Computed values

Compound, Symmetry, System, Functional, Result
monoclinic Se3S, No. 5, ordered C2 structure with 50% unlike-atom pairs, r²SCAN+D3(BJ), configurational energy (P1 ordering taken as zero) -4.572 meV/atom
tetragonal Al4NiLa2Ge2, No. 139, -, GGA-PBEsol, calculated E_gap 0.00 eV